## Y3Fe5Ge in Imma
PBE results
lattice constant a: 6.695 Å
lattice constant b: 12.90 Å
lattice constant c: 7.393 Å

## monoclinic O₄SiSn in No. 4
PBE results
lattice constant a: 5.294 Å
lattice constant b: 4.873 Å
lattice constant c: 7.738 Å
density: 3.506 g/cm³
mean distance to the nearest neighbour: 1.745 Å
β of the conventional cell: 90.05 °

## LiFe5O4F8 in Cmmm
PBE+U results
lattice constant a: 6.413 Å
lattice constant b: 6.864 Å
lattice constant c: 9.154 Å

## CdMn2O4 in Fddd
PBE+U results
lattice constant a: 8.350 Å
lattice constant b: 8.446 Å
lattice constant c: 9.959 Å

## monoclinic O₄TlVZn in No. 4
PBE+U results
lattice constant a: 8.933 Å
lattice constant b: 5.815 Å
lattice constant c: 9.542 Å
β of the conventional cell: 90.50 °

## monoclinic C₂Ge₃Si₄Sn in No. 8, +2% axial strain in the [001] direction
PBE results
lattice constant a: 12.41 Å
lattice constant b: 3.577 Å
lattice constant c: 9.152 Å
density: 4.455 g/cm³
mean distance to the nearest neighbour: 2.117 Å
shortest distance from Sn to its first shell of neighbours: 2.251 Å

## trigonal Co₃Si₄V₂ in No. 164
PBEsol results
lattice constant a: 3.742 Å
lattice constant c: 9.607 Å
density: 5.574 g/cm³
mean distance to the nearest neighbour: 2.299 Å

## Sc2GeSi in Amm2, +1% biaxial strain in the (001) plane
PBEsol results
lattice constant a: 3.724 Å
lattice constant b: 4.004 Å
lattice constant c: 9.883 Å
density: 4.296 g/cm³
mean distance to the nearest neighbour: 2.628 Å
shortest distance from Sc to its first shell of neighbours: 2.727 Å